| crystal | symmetry | system | lab value | functional | remark | result |
|---|---|---|---|---|---|---|
| triclinic HfScAu₈Zn₂ | P1̄ | - | - | r²SCAN+D3(BJ)+SOC | doubtful: it includes the strain energy of another functional's geometry | formation energy referenced to the C2/m phases of HfAu₄Zn and ScAu₄Zn -3.181 meV atom⁻¹ |
| rhombohedral Cs₄ZnAs₂ | R3̄m | - | - | PBEsol | - | bulk modulus B0 13 GPa |
| CdI2-type SiS₂ | - | - | - | BEEF-vdW | - | calculated energy band gap 1.55 eV |
| monoclinic ZrSeTe | C2/m | +1.6% uniaxial strain along [100], other dimensions held | - | r²SCAN+rVV10 | - | lowest q = 0 optical phonon frequency ν_opt (minus sign if imaginary) 64.00 cm⁻¹ |
| monoclinic CaCdAl₈O₁₄ | C2 | - | - | r2SCAN | - | Ca–neighbour distance averaged over the 5 closest atoms 2.324 Å; Cd–neighbour distance averaged over the 5 closest atoms 2.304 Å |
| rhombohedral Ti₂Hf₅C₇ | R3m | - | - | PBEsol | - | average volume per atom 14.6 Å3/atom |
| orthorhombic Zn₃Hg₃SeTe₅ | Pmm2 | - | - | r2SCAN | - | me* 0.04 m₀ |
| monoclinic Na₃LiCu₄S₄ | C2/m | - | - | r2SCAN | - | direction-averaged hole mass mh (harmonic mean) 0.310 m₀; maximum phonon frequency at Γ (simulation cell) 346.5 cm⁻¹; formation energy referenced to the P63/mmc phases of NaCuS and LiCuS 7.296 meV atom⁻¹ |
| tetragonal Ir₅GaAl₄ | P4/mmm | - | - | r2SCAN | - | calculated density 14.02 g/cm3; average nearest-neighbor distance 2.596 Å; unit-cell edge length a 3.003 Å; length of lattice vector c 14.96 Å; mean Ga-site bond distance (CN = 14) 2.779 Å |
| tetragonal Be₂CuGaTe₄ | I4̄2m | - | - | PBEsol | - | bulk modulus B0 58 GPa |
| trigonal Ga₆P₂AsSb₃ | P3m1 | +1.2% uniaxial strain along [0001] | - | r²SCAN+SOC | - | average volume per atom 25.0 Å3/atom |
| Au3Ag2In | P-6m2 | +2.25% shear strain between [11-20] and [0001] | - | r2SCAN | - | lowest q = 0 optical phonon frequency ν_opt (minus sign if imaginary) 28.55 cm⁻¹ |
| orthorhombic SrAl₂O₄ | Pnma | - | SrAl2O4 (P21): formation enthalpy -554.98 kcal/mol (298 K) | HSE06 | - | E_form -2.98 eV/atom |
| orthorhombic Ru₂CuAl₃ | Cmmm | at 7.5 GPa | - | HSE06 | without LO-TO splitting | highest phonon wavenumber at q = 0 (without LO–TO splitting) 416 cm⁻¹ |
| tetragonal In₅As₄Sb | I4̄ | - | - | PET-OMat-S (machine-learned potential) | - | bulk modulus B0 46 GPa |
| tetragonal MnAgZnIn | P4mm | -2.25% uniaxial strain along [110] | - | LDA | - | electronic density of states near the Fermi level (within about 0.2 eV) 0.516 states/eV per atom; average electron speed at the Fermi level 4.631 10⁵ m/s; DOS spin polarization near EF -42.93 %; maximum site-projected spin moment 3.531 μB |
| rhombohedral CuGePS | R3m | +1.12% shear strain between [1-100] and [11-20] | - | HISS | doubtful | calculated energy band gap 0.95 eV |
| CsTlZrF6 | P312 | - | - | HSE06 | - | calculated energy band gap 6.22 eV |
| monoclinic Ga₄Al₂SbAs₅ | C2 | - | - | PET-MAD-S 1.6 (machine-learned potential) | - | average volume per atom 19.4 Å3/atom |
| orthorhombic NaCa₂TaO₅ | Immm | - | - | HSE06 | without LO-TO splitting | highest phonon wavenumber at q = 0 (without LO–TO splitting) 766 cm⁻¹ |
| orthorhombic RuPtAgAl₃ | Amm2 | - | - | PET-MAD-S 1.6 (machine-learned potential) | without LO-TO splitting | highest phonon wavenumber at q = 0 (without LO–TO splitting) 386 cm⁻¹ |
| monoclinic La₃YSc₄S₁₂ | Pm | - | - | PBEsol | - | E_form -2.13 eV/atom |
| orthorhombic MnNi₅ | Cmmm | - | - | r²SCAN+rVV10 | - | E_form -0.14 eV/atom |
| CdHg4Se5 | Imm2 | - | - | PET-OMat-S (machine-learned potential) | - | E_form -0.28 eV/atom |